Simulation summary

Al3Fe3Mn2 (Cmmm) was studied in DFT (r2SCAN), where its largest atomic magnetic moment equals 2.94 Bohr magnetons, its μ_0M equals 1.44 T, its modulus of the electron spin polarization P(E_F) equals 36 % and its magnetic energy difference ΔE = E_other − E_FM (lowest-energy other order) equals 45 meV per magnetic atom. Ba2InO6Pb (Fm-3m) was studied in r2SCAN+rVV10 (remark: the magnetic order is undecided), where its largest atomic magnetic moment equals 0.16 Bohr magnetons, its μ_0M equals 0.07 T, its modulus of the electron spin polarization P(E_F) equals 77 % and its magnetic energy difference ΔE = E_other − E_FM (lowest-energy other order) equals 2 meV per magnetic atom. Within DFT (r2SCAN), FeIr2 (Immm) is found to have a largest atomic magnetic moment of 3.00 Bohr magnetons, a μ_0M of 0.74 T, a modulus of the electron spin polarization P(E_F) of 15 % and a magnetic energy difference ΔE = E_other − E_FM (lowest-energy other order) of 45 meV per magnetic atom. CsMnO2 (Pbca) was studied in r2SCAN+U, where its largest atomic magnetic moment equals 3.41 Bohr magnetons, its μ_0M equals 0.61 T, its modulus of the electron spin polarization P(E_F) equals 100 % and its magnetic energy difference ΔE = E_other − E_FM (lowest-energy other order) equals 23 meV per magnetic atom. Within DFT (r2SCAN), B3FeMn (Cmcm) is found to have a largest atomic magnetic moment of 2.59 Bohr magnetons, a μ_0M of 0.00 T, a modulus of the electron spin polarization P(E_F) of 0.00 % and a magnetic energy difference ΔE = E_other − E_FM (lowest-energy other order) of -77 meV per magnetic atom. Within DFT (r2SCAN), CaCo2NiO6 (Pnma) is found to have a largest atomic magnetic moment of 0.86 Bohr magnetons, a μ_0M of 0.00 T and a magnetic energy difference ΔE = E_other − E_FM (lowest-energy other order) of -7 meV per magnetic atom. Within r2SCAN+U, Be4Fe3O24Si6Zn5 (P1) (remark: the magnetic order is undecided) is found to have a largest atomic magnetic moment of 3.33 Bohr magnetons, a μ_0M of 0.11 T and a magnetic energy difference ΔE = E_other − E_FM (lowest-energy other order) of -1 meV per magnetic atom. F4FeLi2 (I4/mmm) was studied in r2SCAN+U, where its largest atomic magnetic moment equals 3.45 Bohr magnetons, its μ_0M equals 0.00 T and its magnetic energy difference ΔE = E_other − E_FM (lowest-energy other order) equals -33 meV per magnetic atom.